Simulation summary

DFT (PBE) predicts that Hf2Nb2TiC5 [I4mm] (remark: doubtful: it includes the strain energy of another functional's geometry) has a heat of formation of -0.81 eV per atom.
SCAN predicts that ReSSe [No. 164] (remark: doubtful: it includes the strain energy of another functional's geometry) has a heat of formation of -0.16 eV per atom.
DFT (PBE) predicts that Co3Pt3Ni2 [No. 160] has a heat of formation of 0.03 eV per atom.
DFT (r2SCAN) predicts that NiAuSn2 [P-3m1] has a heat of formation of -0.20 eV per atom.
DFT (PBE) gives PbSi2CGe2 [No. 156] a heat of formation of 0.54 eV per atom.
DFT (PBE) predicts that SrCaFe2O6 [No. 123] has a heat of formation of -1.98 eV per atom.
revTPSS predicts that Ni2TeSe [P-6m2] (remark: doubtful: it includes the strain energy of another functional's geometry) has a heat of formation of -0.17 eV per atom.
revPBE gives Hf2Al3C4 [No. 194] (remark: doubtful: it includes the strain energy of another functional's geometry) a heat of formation of -0.54 eV per atom.